Within RPBE, the Pd-Ru-Fe compound PdRuFe4 (Cmmm, orthorhombic) (1 + 1 superlattice) is found to have a magnetic moment of 1.9 Bohr magnetons per atom.
Within LDA, Mn2S2TeSe (Pm, monoclinic) (1 + 1 superlattice) is found to have a magnetic moment of 0.9 Bohr magnetons per atom.